Computed values

Compound; Case; Theory; Remark; Result
perovskite-type SrTiO₃; (111) film clamped to the lattice of SrNbO3, space group Cc, pseudocubic axes a ≤ b ≤ c; LDA; "not checked against measurements; omits the quantum motion that keeps real SrTiO3 non-polar"; "average polar displacement of Ti along a 0.099 Å; average Ti polar off-centering along b 0.076 Å; average Ti polar off-centering along c 0.072 Å"
rutile-structured TiO₂ with Ti-site Hf substitution (2 in 8 f.u.); stress-free P1 structure, single quasirandom configuration, undistorted rutile axes chosen so that a ≤ b; PBEsol; "not checked against measurements; undoped rutile TiO2 comes out much too soft; includes local shifts around the defects"; "average polar displacement of Ti along a 0.030 Å; average Ti polar off-centering along b 0.085 Å; average Ti polar off-centering along c 0.010 Å"
perovskite SrTiO3 with 1 Ba for Sr in 4 formula units; (110) film clamped to the lattice of SrRuO3, space group Pmm2, pseudocubic axes a ≤ b; LDA; "not checked against measurements; functionals give different space groups; for one orientation of the dopants; omits the quantum motion that keeps real SrTiO3 non-polar; includes local shifts around the defects"; "average polar displacement of Ti along a 0.039 Å; average Ti polar off-centering along b 0.039 Å; average Ti polar off-centering along c 0.000 Å"
rutile-structured TiO₂ with Ti-site Hf substitution (5 in 8 f.u.); one quasi-random arrangement, cell and ions relaxed, Imm2, parent rutile cell axes chosen with a ≤ b; LDA; "not checked against measurements; undoped rutile TiO2 comes out much too soft; includes local shifts around the defects"; "average polar displacement of Ti along a 0.091 Å; average Ti polar off-centering along b 0.091 Å; average Ti polar off-centering along c 0.000 Å"
rutile-structured TiO₂ with 2 dysprosium substituted for titanium and 1 missing oxygen atom per 16 formula units; lowest-energy arrangement identified, zero stress, space group P1, ideal rutile cell setting with a ≤ b; LDA; "not checked against measurements; the rutile cell is partly reconstructed; the rutile cell can't hold a distortion that may lower it; undoped rutile TiO2 comes out much too soft; includes local shifts around the defects"; "average polar displacement of Ti along a 0.042 Å; average Ti polar off-centering along b 0.038 Å; average Ti polar off-centering along c 0.021 Å"
anatase polymorph of TiO₂ doped substitutionally with 1 Al (for Ti) and interstitially with 1 Li per 16 formula units; lowest-energy config. found, stress σ = 0, s.g. C2, ideal anatase axes a ≤ b; LDA; "not checked against measurements; includes local shifts around the defects"; "average polar displacement of Ti along a 0.004 Å; average Ti polar off-centering along b 0.004 Å; average Ti polar off-centering along c 0.000 Å; point-charge polarization with formal ionic charges 0.8 μC/cm²"
rutile-structured TiO₂ with Ti-site Sn substitution (5 in 8 f.u.); one quasi-random arrangement, cell and ions relaxed, Imm2, parent rutile cell axes chosen with a ≤ b; r2SCAN+rVV10; "not checked against measurements; undoped rutile TiO2 comes out much too soft; includes local shifts around the defects"; "average polar displacement of Ti along a 0.060 Å; average Ti polar off-centering along b 0.060 Å; average Ti polar off-centering along c 0.000 Å"
rutile-phase TiO₂ containing 2 Zn and 4 Ta in place of Ti atoms per 12 formula units; lowest arrangement found, stress-free, space group Cmm2, the ideal rutile cell's axes a ≤ b; r2SCAN+rVV10; "not checked against measurements; undoped rutile TiO2 comes out much too soft; includes local shifts around the defects"; "average polar displacement of Ti along a 0.000 Å; average Ti polar off-centering along b 0.000 Å; average Ti polar off-centering along c 0.049 Å; point-charge polarization with formal ionic charges 4.8 μC/cm²"
perovskite SrTiO3 with 3 Ba for Sr in 4 formula units; lowest arrangement found, (111) film at 0% biaxial strain, space group Pm, pseudocubic axes a ≤ b ≤ c; PBEsol; "not checked against measurements; for one orientation of the dopants; omits the quantum motion that keeps real SrTiO3 non-polar; includes local shifts around the defects"; "average polar displacement of Ti along a 0.077 Å; average Ti polar off-centering along b 0.095 Å; average Ti polar off-centering along c 0.095 Å"
perovskite-type CaTiO₃; (110) film clamped to the lattice of SrRuO3, space group Pna21, pseudocubic axes a ≤ b; LDA; not checked against measurements; "average polar displacement of Ti along a 0.000 Å; average Ti polar off-centering along b 0.000 Å; average Ti polar off-centering along c 0.098 Å"
rutile-structured TiO₂ with 2 yttrium substituted for titanium and 1 missing oxygen atom per 8 formula units; most stable configuration found, (101)-oriented film pseudomorphic on IrO₂, P1 symmetry, axes of the ideal rutile cell; r2SCAN+rVV10; "not checked against measurements; the rutile cell is partly reconstructed; undoped rutile TiO2 comes out much too soft; includes local shifts around the defects"; "average polar displacement of Ti along a 0.077 Å; average Ti polar off-centering along b 0.137 Å; average Ti polar off-centering along c 0.048 Å"
perovskite SrTiO₃/BaZrO₃ (001) superlattice; 3 and 1 cation planes in turn, stress-free, space group Pc, pseudocubic axes a ≤ b; PBEsol; "not checked against measurements; omits the quantum motion that keeps real SrTiO3 non-polar"; "average polar displacement of Ti along a 0.116 Å; average Ti polar off-centering along b 0.116 Å; average Ti polar off-centering along c 0.044 Å"
Al-doped CaTiO₃ perovskite with 1 Al on Ti sites and 1 interstitial hydrogen per 8 f.u.; lowest-energy configuration found, zero stress, space group P1, pseudocubic axes with a ≤ b ≤ c; r2SCAN+rVV10; "not checked against measurements; includes local shifts around the defects"; "average polar displacement of Ti along a 0.008 Å; average Ti polar off-centering along b 0.015 Å; average Ti polar off-centering along c 0.044 Å"
rutile TiO₂/HfO₂ (100) superlattice; 2 and 1 cation planes in turn, stress-free, space group Pnn2, the ideal rutile cell's axes; PBEsol; "not checked against measurements; the rutile cell can't hold a distortion that may lower it; undoped rutile TiO2 comes out much too soft"; "average polar displacement of Ti along a 0.000 Å; average Ti polar off-centering along b 0.000 Å; average Ti polar off-centering along c 0.178 Å"
rutile TiO2 with 1 N for O and 1 F for O in 8 formula units; lowest arrangement found, stress-free, space group Cm, the ideal rutile cell's axes a ≤ b; PBEsol; "not checked against measurements; undoped rutile TiO2 comes out much too soft; includes local shifts around the defects"; "average polar displacement of Ti along a 0.013 Å; average Ti polar off-centering along b 0.013 Å; average Ti polar off-centering along c 0.027 Å"
rutile TiO2 with 1 Zn for Ti and 2 interstitial H in 8 formula units; lowest arrangement found, stress-free, space group Cm, the ideal rutile cell's axes a ≤ b; r2SCAN+rVV10; "not checked against measurements; undoped rutile TiO2 comes out much too soft; includes local shifts around the defects"; "average polar displacement of Ti along a 0.084 Å; average Ti polar off-centering along b 0.037 Å; average Ti polar off-centering along c 0.000 Å; point-charge polarization with formal ionic charges 13.6 μC/cm²"